MgLi2GeS2Se2 in C2, no. 5 was studied in GGA-PBEsol, where its arithmetic mean of the Voigt and Reuss shear moduli equals 15.60 GPa, its Young's modulus E in the Hill approximation equals 41.41 GPa, its VRH Poisson's ratio equals 0.327, its longitudinal wave velocity of the polycrystalline aggregate equals 4.391 km/s and its transverse acoustic velocity vT in polycrystalline form equals 2.224 km/s.

Within r²SCAN, ordered LiIn0.5Al0.5SeS in C2, no. 5 is found to have an E_f of -1.2 eV per atom.

Within GGA-PBEsol, LaAu2ZnSn in F222 is found to have a N(E) within ~0.4 eV of EF of 0.506 states/eV per atom and a highest Gamma-point phonon wavenumber of the calculated cell of 184.8 1/cm.

BiScSr2O6 in I4/m, no. 87 was studied in GGA-PBEsol, where its E_f equals -2.5 eV per atom.

Within LDA, ordered Sn0.5Ge0.5Se0.5Te0.5 in P21/m, no. 11 is found to have a theoretical smallest valence-to-conduction band gap at the same k-point of 0.471 eV.

Within PBE0, PbNa2GeS4 in I-42m, no. 121 is found to have a mean atomic volume of 24 A^3/atom.

AlFeF5 in Immm, no. 71 was studied in HSE, where its theoretical Eg equals 4.6 eV.

ordered Mg0.2Zn0.8Te0.6Se0.4 in P1, no. 1 was studied in r²SCAN, where its electron band mass equals 0.13 m0.